DFT results

LaPt2Si (R-3m), -1% uniaxial strain along [11-20] | PBEsol | density of states within about 0.2 eV of the Fermi level 0.450 states/eV per atom | mean Fermi velocity 6.163 10⁵ m/s | energy relative to the unstrained cell 0.922 meV/atom | uniaxial stress, positive in tension -1.329 GPa
Ti5C2N3 (C2/m), +1.5% biaxial strain in the (001) plane | r2SCAN | density of states within about 0.2 eV of the Fermi level 0.344 states/eV per atom | energy relative to the unstrained cell 8.264 meV/atom | mean in-plane stress, positive in tension 9.010 GPa
Sc2TaAsN4 (P-6m2) | PBEsol | density of states within about 0.2 eV of the Fermi level 0.067 states/eV per atom
Mn3Co3Sn2 (P-4m2, tetragonal), (001) plane strained biaxially by -0.8% | WC | density of states within about 0.2 eV of the Fermi level 1.160 states/eV per atom | spin polarisation near the Fermi level -45.32 % | largest spin moment on one atom 2.917 μB
PbSrNb2O6 (P4/mmm, tetragonal) | r2SCAN | density of states within about 0.2 eV of the Fermi level 0.312 states/eV per atom
Pt4PbBi2Sb (Pmm2, orthorhombic), (001) plane strained biaxially by -1.5% | PBE | density of states within about 0.2 eV of the Fermi level 0.432 states/eV per atom | mean in-plane stress, positive in tension -2.259 GPa
Ti2NbN2 (R3m, rhombohedral) | PBE | density of states within about 0.2 eV of the Fermi level 0.417 states/eV per atom
Sn4Ge3Si3 (R3m, rhombohedral), [11-20], [0001] shear strain component = +1.8% | PBEsol | density of states within about 0.2 eV of the Fermi level 0.123 states/eV per atom | energy relative to the unstrained cell 0.713 meV/atom | shear stress 0.482 GPa
post-perovskite CaIrO3, ε_biax = +1.6% in the (001) plane, all other strains zero | PBEsol | density of states within about 0.2 eV of the Fermi level 0.562 states/eV per atom | spin polarisation near the Fermi level -10.39 % | largest spin moment on one atom 0.246 μB | mean in-plane stress, positive in tension 6.281 GPa
GeSi3C3Sn (P3m1, trigonal) | r2SCAN+rVV10 | density of states within about 0.2 eV of the Fermi level 0.188 states/eV per atom
Ta3PtSi4 (Pm, monoclinic) | r2SCAN | density of states within about 0.2 eV of the Fermi level 0.468 states/eV per atom
TaRuAlCo (Pmmm) | r2SCAN | density of states within about 0.2 eV of the Fermi level 0.376 states/eV per atom | mean Fermi velocity 4.098 10⁵ m/s | spin polarisation near the Fermi level 89.26 % | largest spin moment on one atom 1.173 μB
Nb2Se3Te, sheet, +3% biaxial strain in its plane | rev-vdW-DF2 | density of states within about 0.2 eV of the Fermi level 0.876 states/eV per atom
Pd2ZnBi (Fm-3m, cubic), lattice fixed to that of Pd2AgBi | SCAN | density of states within about 0.2 eV of the Fermi level 0.291 states/eV per atom | mean Fermi velocity 7.989 10⁵ m/s
SiC (Imm2, orthorhombic) | rev-vdW-DF2 (remark: doubtful) | density of states within about 0.2 eV of the Fermi level 0.234 states/eV per atom
MoReS4 (P-6m2, hexagonal) | rev-vdW-DF2 | density of states within about 0.2 eV of the Fermi level 0.570 states/eV per atom | spin polarisation near the Fermi level 11.63 % | largest spin moment on one atom 0.314 μB
TiWO5 (Amm2, orthorhombic) | LAK | density of states within about 0.2 eV of the Fermi level 0.051 states/eV per atom
Cu2MnSnTe4 (I-42m, tetragonal) | PBE | density of states within about 0.2 eV of the Fermi level 0.267 states/eV per atom | spin polarisation near the Fermi level -0.52 % | largest spin moment on one atom 4.049 μB
GaSb, isolated sheet | PBE (remark: doubtful) | density of states within about 0.2 eV of the Fermi level 0.225 states/eV per atom
TiSi (Cmmm, orthorhombic), uniaxially strained by +1% along [100] | PBE | density of states within about 0.2 eV of the Fermi level 0.560 states/eV per atom | energy relative to the unstrained cell 0.316 meV/atom | uniaxial stress, positive in tension 1.027 GPa
Cu, (001) plane strained biaxially by -1% | PBE (remark: doubtful: the differences between the cells may be largely numerical noise or rounding) | density of states within about 0.2 eV of the Fermi level 0.305 states/eV per atom
SnGe3 (R3m) | r2SCAN | density of states within about 0.2 eV of the Fermi level 0.036 states/eV per atom
TaRu2Al (P4/mmm, tetragonal), [100], [001] shear strain component = +3.6% | PBE | density of states within about 0.2 eV of the Fermi level 0.245 states/eV per atom | mean Fermi velocity 4.433 10⁵ m/s | energy relative to the unstrained cell 6.516 meV/atom | shear stress 3.888 GPa
Co2PdPtCu4 (P4mm) | revTPSS | density of states within about 0.2 eV of the Fermi level 0.629 states/eV per atom | spin polarisation near the Fermi level -45.17 % | largest spin moment on one atom 1.797 μB
TlInSb2 (P4/mmm, tetragonal), lattice fixed to that of TlInBi2 | r2SCAN | density of states within about 0.2 eV of the Fermi level 0.423 states/eV per atom | mean Fermi velocity 8.413 10⁵ m/s
NbGa3 (I4/mmm) | PBE | density of states within about 0.2 eV of the Fermi level 0.164 states/eV per atom | mean Fermi velocity 3.386 10⁵ m/s
HfSnSe2Te2 (Pm), -2.4% biaxial strain in the (100) plane | rev-vdW-DF2 | density of states within about 0.2 eV of the Fermi level 0.255 states/eV per atom | energy relative to the unstrained cell 9.063 meV/atom | mean in-plane stress, positive in tension -2.176 GPa
NaAg2 (Fd-3m), at 2.5 GPa | PBE | density of states within about 0.2 eV of the Fermi level 0.264 states/eV per atom
La2Co3AuSi4 (P-4m2, tetragonal) | r2SCAN | density of states within about 0.2 eV of the Fermi level 0.463 states/eV per atom | spin polarisation near the Fermi level -1.92 % | largest spin moment on one atom 1.591 μB
InNaO (P4/mmm) | RPBE | density of states within about 0.2 eV of the Fermi level 0.214 states/eV per atom | shear modulus (Hill average) 29.71 GPa | Young's modulus (Hill average) 71.13 GPa | elastic constant C11 59.19 GPa | elastic constant C12 14.17 GPa | elastic constant C13 17.04 GPa
CuInO2 (P4mm, tetragonal) | PBE+U | density of states within about 0.2 eV of the Fermi level 0.333 states/eV per atom | mean Fermi velocity 5.155 10⁵ m/s
RuAl2 (P4/mmm, tetragonal) | revPBE | density of states within about 0.2 eV of the Fermi level 0.367 states/eV per atom | mean Fermi velocity 8.187 10⁵ m/s | shear modulus (Hill average) 71.51 GPa | Young's modulus (Hill average) 180.8 GPa | elastic constant C11 239.8 GPa | elastic constant C12 32.31 GPa